Computed values

At the PBEsol level, Mn2TeSe [R-3m] shows a lattice constant a of 3.857 Å, a lattice constant c of 18.92 Å, a density of 6.468 g/cm³, a mean distance to the nearest neighbour of 2.681 Å, a shortest distance from Se to its first shell of neighbours of 2.630 Å and a longest distance from Se to its first shell of neighbours of 2.630 Å.

At the PBEsol level, Mo3Nb [R-3m, #166] shows a density of states within about 0.2 eV of the Fermi level of 0.488 states/eV per atom, a mean Fermi velocity of 7.509 10⁵ m/s, a Drude plasma energy (mean over directions) of 7.575 eV, a Drude plasma energy (in the basal plane) of 7.478 eV, a Drude plasma energy (along c) of 7.766 eV and a resistivity times mean free path, ρλ (mean over directions) of 7.976 10⁻¹⁶ Ω m².